Os8Ir (space group No. 139) by r²SCAN -> mean atomic volume 14.7 A^3/atom
wurtzite zinc(II) sulfide (space group No. 186) by a model fitted to full electron-phonon transport (PBEsol, on bands fitted to HSE06's) -> optimized power factor S²σ for electron doping (directional mean, model calibrated on full matrix elements) 4.4 μW/(cm K²)
Hf2PtCu (space group No. 11) by r²SCAN -> B0 163 GPa
SrMnSb2 (space group P4/nmm), (102) surface by r²SCAN -> surface energy per unit area 0.50 J m⁻²
LuAsO4 (space group I41/a) by r²SCAN -> shear elastic modulus 84 GPa, elastic modulus (E) 216 GPa
Sc4Pd3Cu(104) slab (space group No. 123) by r²SCAN -> surface energy per unit area 1.32 J m⁻²
MoGaGe (space group No. 43) by r²SCAN -> shear elastic modulus 104 GPa, elastic modulus (E) 259 GPa
anti-CdI2-type dititanium monoxide by r2SCAN+D4 -> B0 200 GPa
Ca2ZnN2 (space group No. 139) by Boltzmann equation in r2SCAN -> proportion of κL due to wave-like phonon tunnelling at room temperature (Boltzmann equation, r2SCAN) 1.72 %, maximum-to-minimum directional phonon thermal conductivity ratio at room temperature from the r²SCAN functional 1.4, minimum over directions of the r2SCAN lattice thermal conductivity (LTC) at room temperature 10.66 W/mK, r2SCAN average phonon linewidth-to-frequency ratio at room temperature 1.4 %, average κL at room temperature (BTE, r2SCAN) 12.08 W/mK
chalcostibite copper antimony disulphide by r2SCAN+rVV10 -> lattice thermal conductivity along the most conductive direction at room temperature (BTE, r2SCAN) 4.73 W/mK
AgZn2AlS4 (space group No. 121), start: r²SCAN, carriers: electrons by G0W0 from r2SCAN, with spin-orbit coupling where it matters, at 300 K -> G0W0 electron density-of-states effective mass 0.21 m_e
BaV3O8(10-1) slab (space group No. 11) by r²SCAN -> surface energy per unit area 0.46 J m⁻²
Zr2Ir(301) slab (space group No. 140) by r²SCAN -> surface energy per unit area 2.04 J m⁻²
LiCa3Te4 (space group No. 221), wavelength: 633, thickness: 10 by r2SCAN+rVV10 -> a* -3, color coordinate b* -10, chroma 10, solar absorptivity of a planar surface 78 %, visible light transmittance of a film 10 nm thick 93 %, photon-energy span of the hyperbolic band 0.00 eV
BaSb2O(BO3)2 (space group P63/m) by G0W0 with spin-orbit coupling -> calculated bandgap 3.91 eV
NaSbTeO6 (space group No. 163) by r²SCAN -> B0 67 GPa
Cr3Si-type V3Ni(210) slab by r²SCAN -> surface energy per unit area 2.84 J m⁻²
In2F3 (space group C2/m) by r²SCAN -> formation energy per atom -2.25 eV atom⁻¹
Pt3Te2 (space group No. 155) by r²SCAN -> photon-energy span of the hyperbolic band 0.00 eV, chroma 7, CIE L* 79, a* 0.00, color coordinate b* 7, minimum principal-axis plasma energy ħω_p,min 3.75 eV
In2Ga3As3S3 (space group No. 157), temperature: 900, bands: hse06, carriers: electrons, doping: 19 by r2SCAN's bands fitted to HSE06's (with spin-orbit coupling) -> band gap used in the calculation (HSE06 with spin-orbit coupling) 1.53 eV
Ba6PdAu2 (space group No. 58) by r²SCAN -> density 5.09 g cm⁻³, energy relative to the most stable decomposition products -6 meV per atom, atomisation energy per atom 3.11 eV atom⁻¹, DOS at EF 0.63 per eV per atom
Ni2GaAl2(10-10) slab (space group No. 164), NM calculation by r²SCAN -> surface energy per unit area 1.82 J m⁻²
tetragonal thallium indium selenide (space group No. 140) by r²SCAN -> clamped-ion dielectric permittivity ε(∞) 8.43
Sr2Mn2O5 (space group Pbam) by r²SCAN -> formation energy per atom -2.64 eV atom⁻¹